Calculated properties

Task: estimate the HSE03 result for a sheet of CrPS4.
Answer: largest local spin magnetic moment μ_spin 2.969 Bohr magnetons

Q: What does PBE+U give for Sr4Fe6TeO16 [Fmm2]?
A: The largest local spin magnetic moment μ_spin is 4.200 Bohr magnetons.

Task: estimate the hybrid DFT (HSE06) result for the barium iron niobium oxide Ba₂FeNbO₆ [P4/mmm] (P4/mmm chemical order, 67% hetero-pairs).
Answer: largest local spin magnetic moment μ_spin 4.234 Bohr magnetons

Task: estimate the DFT (r2SCAN) result for the lead manganese fluoride PbMnF₄ [I4₁/a].
Answer: largest local spin magnetic moment μ_spin 4.600 Bohr magnetons